Calculated properties

## amorphous InGaZnO4 (cooled at 270 K/ps), O atom (bonded to 2 In and 1 Zn; 3.78 Å from the defect) at interstitial H (charge +1; as a hydroxyl; nearest metals Ga at 2.3 Å, Zn at 2.5 Å, Zn at 2.6 Å, Ga at 2.6 Å and Zn at 2.8 Å)
LAK on r²SCAN geometries results
remark: such values missed their lab check; a learned potential made the glass; includes a lasting rearrangement of the glass
C_Q(¹⁷O): 3.36 MHz